First-principles data

Ti5Rh3 (space group P63/mcm, no. 193), neutral titanium vacancy (V_Ti) (8-fold site), simulation box of 32 atoms
functional: HSE
electronic density of states near the Fermi level (within about 0.4 eV): 0.769 states/eV per atom

Ba2InGa7 (space group P-4m2)
functional: BLYP
electronic density of states near the Fermi level (within about 0.4 eV): 0.291 states/eV per atom

Mo2WPt6Cu3 (space group Cmmm, no. 65)
functional: GGA-PBEsol
electronic density of states near the Fermi level (within about 0.4 eV): 0.541 states/eV per atom

Pd5ZnP (space group P4/mmm, no. 123), arsenic-on-phosphorus substitution (As_P), substitution level 1/4
functional: AM05
electronic density of states near the Fermi level (within about 0.4 eV): 0.498 states/eV per atom

LuIr3B2 (space group P6/mmm, no. 191), scandium-on-lutetium substitution (Sc_Lu), substitution level 1/6
functional: GGA-PBEsol
electronic density of states near the Fermi level (within about 0.4 eV): 0.338 states/eV per atom

TaPt2SSe5 (space group P3m1, no. 156), arsenic-on-sulfur substitution (As_S), substitution level 1/4
functional: LDA
electronic density of states near the Fermi level (within about 0.4 eV): 0.300 states/eV per atom

In2AlSb3 (space group P1, no. 1), selenium-on-antimony substitution (Se_Sb) (next to 3 Al, 1 In and 2 Sb), substitution level 1/18
functional: r²SCAN
electronic density of states near the Fermi level (within about 0.4 eV): 0.357 states/eV per atom

CoNi3Ag2Sb8 (space group Cm)
functional: GGA-PBEsol
electronic density of states near the Fermi level (within about 0.4 eV): 0.475 states/eV per atom
energy of mixing ΔE_mix (reference states: Co2AgSb4 and Ni2AgSb4, both in space group R-3m): 8.562 meV per atom